Computed values

C12H16MoO7P (P-1) | r2SCAN+rVV10 | electron band mass: 40.00 mₑ
Sr$_2$ZrTiO$_6$ (P4mm, tetragonal) | DFT-r2SCAN | basal-plane hole effective mass: 1.4 mₑ | hole effective mass along [001]: 5.3 mₑ